## ordered W0.5Mo4.5Ge3 (#5), substitutional lead on the molybdenum site (6-fold site), site fraction 1/18
MS0 results
remark: doubtful: it includes the strain energy of another functional's geometry
ΔE_sub: 4.39 eV

## Mg2ZnO3 (#164), substitutional bismuth on the zinc site, site fraction 1/4
BLYP results
remark: doubtful: it includes the strain energy of another functional's geometry
ΔE_sub: 4.55 eV

## Hf2Ni2AlSb (#43), substitutional niobium on the hafnium site, site fraction 1/8
PBEsol results
ΔE_sub: 1.11 eV

## A15 Nb3Au, substitutional indium on the gold site, site fraction 1/8
r²SCAN+SOC results
remark: doubtful: it includes the strain energy of another functional's geometry
ΔE_sub: 0.37 eV

## YSnF7 (P21), Er substituting for Y, 1 in 4
PET-OMat-S (machine-learned potential) results
ΔE_sub: -0.04 eV

## MgPtAl5 (P4/mmm), Zn substituting for Al (11-fold site), 1 in 20
BEEF-vdW results
remark: doubtful: it includes the strain energy of another functional's geometry
ΔE_sub: 0.16 eV

## NbAu2 (#191), substitutional titanium on the gold site, site fraction 1/18
PBEsol results
remark: doubtful
ΔE_sub: 0.62 eV

## Nb3Ir (#223), substitutional vanadium on the iridium site, site fraction 1/8
r2SCAN results
remark: doubtful
ΔE_sub: 1.82 eV